Computed values

- bare W(110), surface W atom (bonded to 14 W; 2.2 Å below the surface's top heavy atom; one of 16 alike): r2SCAN on r2SCAN+rVV10 geometries ground-state q_Bader(W) 0.06 e, final-state Bader charge of W, including the core-hole charge -0.62 e